DFT results

| Formula | Symmetry | Case | Functional | Remark | Result |
|---|---|---|---|---|---|
| interstitial hydrogen near the interface between amorphous SiO2 and the underlying amorphous InGaZnO4 | - | distance to interface 2 = 1.9 Å, in a-InGaZnO4, CN(O) = 1 at q = +1, CN(O) = 1 at q = -1 | HISS | one site in one model; one charge is only metastable; the H stays a proton, with its electrons on the stack's own atoms; the same calculation in HSE06 missed its lab check | +1/0 CTL referenced to the VBM of amorphous InGaZnO4 5.08 eV |
| the reaction Cu(hfac)(vtms)* → Cu(hfac)* + vtms* on Al-terminated θ-CuAl2(001) | - | hfac: hexafluoroacetylacetonate, vtms: vinyltrimethylsilane, SiC5H12 | rev-vdW-DF2 | this method missed its lab check; it probably has a faster way to split; only an estimate, as no saddle converged | activation barrier relative to the adsorbed reactant 1.02 eV; ETS − E(gas-phase reactant) -2.33 eV |
| wurtzite ZnO doped with 8.33% Be on the cation sites | - | 0 GPa, Zn44Be4O48 quasirandom supercell, single configuration | r2SCAN+rVV10 | this method missed its lab check | electronic dielectric constant in the basal plane 4.18; εzz^∞ (z ∥ c) 4.25 |
| bare (110)-oriented molybdenum surface | - | C atom (bonded to H and 2 C, and to 3 Mo of the surface; one of 2 alike) of intact adsorbed (benzene)(1,3-cyclohexadiene)ruthenium, adsorbate coverage of 0.89 per nm² | PBEsol ΔSCF on r2SCAN+rVV10 geometries | not checked against measurements; partly dissociated, with a bond stretched by over 18% | core-level C 1s binding-energy shift (relative to C bonded to H, 2 C and Ru in gaseous Ru(C6H6)(chd), 1.41, 1.42 and 2.24 Å from its heavy neighbours, after adding the adsorbate-free surface's work function) -1.03 eV |
| Al | No. 225 | free-standing (100) nanofilm (thickness 1.79 nm), number of atomic layers N = 9 | PBEsol on rescaled r2SCAN geometries | this method missed its lab check on elements' work functions | electron work function 4.29 eV |
| vacuum-separated HfO2 (101) slab containing 6 cation planes and constructed from the non-centrosymmetric orthorhombic structure (space group Pca2_1) | - | c-axis polarization, 1×2 surface periodicity, positive face gaining and negative face losing 1 O²⁻ per 73 Å² | r2SCAN+rVV10 | not checked against measurements | average metal–oxygen bond distance for O bonded to 2 cations at the negatively poled surface 2.01 Å; mean QTAIM charge of O coordinated by 2 cations at the negative-polarization surface -1.27 e; average metal–oxygen bond distance for O bonded to 3 cations at the negatively poled surface 2.12 Å; mean QTAIM charge of O coordinated by 3 cations at the negative-polarization surface -1.31 e |
| amorphous InGaZnO4 of low density (5.53 g/cm³) | - | Ga atom (neighbours O at 1.86, 1.89 and 1.92 Å; H at 1.54 Å; nearest metal Ga at 2.75 Å; 1.54 Å from the defect) at an O vacancy holding one H (charge -1; as H on metal; the missing O was bonded to 3 In and 1 Ga; nearest metals Ga at 1.9 Å, In at 2.6 Å, In at 2.7 Å, In at 3.1 Å and Ga at 3.2 Å) | r2SCAN ΔSCF | not checked against measurements; a learned potential made the glass; metals trap two of the electrons, and in HSE06 such forms are almost never as stable as charge +1; includes a lasting rearrangement of the glass; without the cell's charged background, about 0.2 eV higher per unit of positive charge | gallium 2p core-level binding energy minus its mean value in the film without defects 0.33 eV |
| a 5-atom Ti cluster on a free monolayer of MoS2, with one top S in 16 missing | - | lowest flat-lying form | r2SCAN+rVV10 | the flat form isn't level | shortest Ti-Ti distance in the cluster 2.74 Å; minimum distance to surface S atoms 2.24 Å; net Bader charge of the cluster 4.32 e; net Hirshfeld spin moment of the cluster 1.8 μ_B; adhesion energy of the cluster to the support, without cluster relaxation energy (positive = attractive) 12.36 eV |
| normal Zr-O bond near the interface of a-ZrO2 on a-SiO2 | - | 2.1 Å into the amorphous ZrO2 from interface 1, total charge 0, reaction: Zr-O + H2 → Zr-H + H-O | HSE06 | one path at one site in one model; not checked against measurements | initial-state energy relative to the isolated neutral site and gas-phase H2 0.08 eV; transition-state energy relative to the isolated neutral site and gas-phase H2 2.25 eV; EFS − E(site⁰) − E(H2, gas) 1.91 eV |
| ZrO2 | No. 137 | As-for-O substitution | r2SCAN | - | nearest-neighbour As–O distance, charge state +7 1.79 Å; distance of the As atom from the lattice site, charge +7 1.67 Å; nearest-neighbour As–O distance, charge state +5 1.78 Å; distance of the As atom from the lattice site, charge +5 1.63 Å; nearest-neighbour As–O distance, charge state +1 1.93 Å; distance of the As atom from the lattice site, charge +1 0.46 Å |
| bare W(110) surface relative to amorphous SiO2 with 4.1 OH nm⁻² | - | initial uptake of WCl5 after the inhibitor aniline (100 Pa; a layer with a one-molecule gap in each cell wherever it stays), precursor partial pressure 10 Pa | transition-state theory on r2SCAN+rVV10 (no better than guessing on published processes) | this method missed its lab check on sticking probabilities; first steps on ideal surfaces, not a film's selectivity; one patch of a glass that a learned potential made; the slab has a lower form; this approach missed its lab check on selectivity; uptake on W(110) may be too high | log10 of the uptake rate ratio of W(110) to SiO2 at 250 °C 0.1; log10 of the uptake rate ratio of W(110) to SiO2 at 400 °C 0.7; log10 of the uptake rate ratio of W(110) to SiO2 at 550 °C 1.2 |
| gaseous SbH2(OH) | - | - | PBE0-D3(BJ) | - | permanent dipole moment 1.40 D; ε_HOMO -7.68 eV; computed HOMO-LUMO energy gap 6.41 eV; E_ZPVE 69.9 kJ/mol; S⦵(298 K) 274 J/(mol K); calculated harmonic wavenumber of the strongest IR absorption band 1916 1/cm |